Crystal	Case	Theory	Remark	Result
Si-H scission by F⁻ (aq., Si(SiH3)3-H cluster for Si)	2 further explicit waters, etchant at 1 mol/L, associative path	DLPNO-CCSD(T)/CBS//B3LYP-D4 plus ωB97M-V/SMD solvation	this method missed its lab check	Gibbs energy of the reactant complex relative to the separated reactants (25 °C) 32.1 kJ/mol; Gibbs energy of the first transition state relative to the separated reactants (Si-F forms, 25 °C) 60.1 kJ/mol; Gibbs energy of the intermediate relative to the separated reactants (adduct, 25 °C) 49.8 kJ/mol; Gibbs energy of the second transition state relative to the separated reactants (Si-H breaks and H transfer, 25 °C) 109.2 kJ/mol; Gibbs energy of the product complex relative to the separated reactants (25 °C) 4.2 kJ/mol
single In adatom on the W(110) surface	-	transition-state theory on RPBE with r2SCAN+rVV10's prefactor	the same calculation in r2SCAN+rVV10 missed its lab check on barriers	rate per path of hopping in the easiest direction (25 °C) 1.6e+09 s⁻¹; rate per path of hopping in the easiest direction (100 °C) 7e+09 s⁻¹; rate per path of hopping in the easiest direction (250 °C) 3.6e+10 s⁻¹; rate per path of hopping in the easiest direction (400 °C) 9.1e+10 s⁻¹